First-principles data

Q: What does vdW-DF2 give for trisilylamine adsorbed on W(110), with half a layer of O in threefold hollows (2×1) (coverage 0.88 per nm², intact) (remark: at best metastable, as a reacted form is lower in r2SCAN+rVV10)?
A: The shortest bond from adsorbate H to surface W is 2.13 Å.